Calculated properties

InGaAlSb3 in Imm2 by DFT-PBEsol -> polycrystalline shear modulus in the Voigt-Reuss-Hill approximation 26.22 GPa, E_Hill 66.78 GPa, νH 0.274, empirical-model Hv 3.959 GPa, vL (polycrystal) 4.027 km/s
InScN2 in P-4m2 by PW91+SOC -> harmonic mean of the directional hole effective masses 1.131 m₀
sulvanite Cu3NbS4 in P-43m by DFT-PBEsol -> νH 0.246, vL (polycrystal) 4.409 km/s, transverse wave speed cT in a polycrystalline solid 2.557 km/s, θD from the mean sound velocity 311.5 K
Na2LiCo3O6 in C2/m by DFT-PBE -> ΔHf -1.33 eV per atom